DFT results

compound & symmetry & case & method & remark & result \\
\hline
demicheleite-(Cl) (BiClS) & #62 & Ge substituting for Bi, 1 in 8 & r²SCAN+D3(BJ) & - & total spin magnetic moment of the cell 0.998 μ_B; maximum local spin moment 0.282 μ_B \\
Si$_2$Th & #191 & (10-11) face, 10.7 Å film & HISS & doubtful & density of electronic states g(E) within roughly 0.2 eV on either side of the Fermi level 0.468 states/eV per atom \\
YPd7Si2 & I4/mmm & (100) surface, 4.0 Å film & GGA-PBEsol & - & density of electronic states g(E) within roughly 0.2 eV on either side of the Fermi level 0.465 states/eV per atom \\
HfNZr & #156 & (11-20) face, 11.3 Å film & HSE & doubtful: it includes the strain energy of another functional's geometry & surface energy 2.19 J/m^2 \\
rhombohedral Bi & R-3m & Sb substituting for Bi, 1 in 32 & HSE & doubtful & density of electronic states g(E) within roughly 0.4 eV on either side of the Fermi level 0.109 states/eV per atom \\
CaGe2O5 & P-1 & Cu substituting for Ge (site 3 of 3), 1 in 8 & r²SCAN & - & substitution energy 5.94 eV \\
PuRuB4 & Cmmm & - & GGA-PBEsol & not the ground state & ΔE$_f$ -0.62 eV/atom \\
γ-TiAl & P4/mmm & Gd substituting for Ti, 1 in 16 & PBEsol+SOC & - & density of electronic states g(E) within roughly 0.4 eV on either side of the Fermi level 0.901 states/eV per atom; total spin magnetic moment of the cell 7.364 μ_B; maximum local spin moment 6.867 μ_B; maximum absolute local orbital moment 0.015 μ_B \\
MoO$_4$Zr & #141 & (110) face, 5.3 Å film & HISS & - & electron affinity (EA) 2.28 eV \\
ordered Cd$_{0.2}$Hg$_{0.8}$S & #8 & (010) face, 6.2 Å film & GGA-PBEsol & - & computed lowest direct bandgap 1.004 eV \\
CoNi3Ge4 & Pm & neutral Ge vacancy (site 3 of 4), 32-atom cell, from the pure elements & PET-OMat-S (machine-learned potential) & - & ΔE$_f$ 2.31 eV \\
Cr$_2$TaW & #225 & (110) face, 6.4 Å film & HSE & - & work function Φ 4.89 eV \\